DFT results

| crystal | space group | method | Fröhlich hole–LO-phonon coupling constant α | large hole polaron binding energy [meV] | m_pol* (large hole polaron) [mₑ] | mean longitudinal optical phonon energy ħω_LO [meV] | high-frequency relative permittivity used in polaron modelling | total (electronic + ionic) dielectric constant used for polaron modeling |
|---|---|---|---|---|---|---|---|---|
| Er2O2Se | P-3m1 | r2SCAN meta-GGA | 1.91 | 100.4 | 1.152 | 51 | 5.09 | 13.1 |